Simulation summary

DFT (LDA) run on trigonal MgYRh in P31m, No. 157, Hf dopant on an Y site (HfY), substituted fraction x = 1/9 (remark: doubtful: it includes the strain energy of another functional's geometry) finished: substitution energy = 0.59 eV
hybrid DFT (HSE06) run on hexagonal TmH3 (thulium(III) hydride) in P63/mmc, No. 194, Eu dopant on a Tm site (EuTm), substituted fraction x = 1/6 finished: density of states within about 0.4 eV of the Fermi level = 0.055 states/eV per atom, spin polarisation near the Fermi level = 97.35 %, net spin moment of the cell = 16 μB, largest spin moment on one atom = 5.952 μB
r²SCAN+rVV10 run on tetragonal Mg14AgIn in P4/mmm, No. 123 finished: density of states within about 0.4 eV of the Fermi level = 0.393 states/eV per atom
DFT (r2SCAN) run on Y3Sc2InN6 in Pmm2 finished: volume = 13.3 Å³/atom
PET-MAD-S 1.6 (machine-learned potential) run on antifluorite dipotassium polonide, (111) facet, film thickness 19.1 Å finished: surface energy = 0.18 J/m2
DFT (r2SCAN) run on rhombohedral CaRuGa2 in R-3m, No. 166, (11-20) facet, film thickness 6.3 Å finished: mean distance to the nearest neighbour = 2.619 Å, distance between the film's outermost nuclei = 4.300 Å, shortest distance between two atoms = 2.426 Å
TASK run on tetragonal Na5HCl4 in I4/mmm, No. 139, (100) facet, film thickness 3.9 Å finished: ionization energy = 5.59 eV
DFT (r2SCAN) run on cubic AgCuSn in F-43m, No. 216 finished: density of states within about 0.2 eV of the Fermi level = 0.347 states/eV per atom, mean Fermi velocity = 12.04 10⁵ m/s
DFT (PBEsol) run on hexagonal BaPdP in P63/mmc, No. 194, (11-20) facet, film thickness 4.2 Å finished: density of states within about 0.2 eV of the Fermi level = 1.048 states/eV per atom
DFT (LDA) run on In5N2P3 in Cm, neutral In vacancy (site 2 of 5), 30-atom cell, from the pure elements (remark: doubtful: it includes the strain energy of another functional's geometry) finished: formation energy = 2.67 eV
EAM (force field) run on triclinic Ag8Cu in P-1, No. 2 (remark: without LO-TO splitting) finished: highest zone-center phonon frequency = 165 cm-1
DFT (PBEsol) run on tetragonal Pt2Pd in I4/mmm, No. 139, (110) facet, film thickness 3.9 Å finished: work function = 5.65 eV
DFT (LDA) run on HfSnPtSe6 in Cm, sheet, 1 layer finished: ionization energy = 5.80 eV
DFT (PBEsol) run on rhombohedral IrRhCoNi in R3m, No. 160, (11-20) facet, film thickness 3.9 Å finished: net magnetic moment = 0.60 μB/atom
DFT (r2SCAN) run on HgSe in Pmmn, (100) surface, 4.3 Å film (remark: doubtful: it includes the strain energy of another functional's geometry) finished: surface energy = 0.14 J/m2
r²SCAN+SOC run on rhombohedral La2AuAl6Ge4 in R-3m, No. 166, (10-11) facet, film thickness 7.3 Å finished: work function = 3.48 eV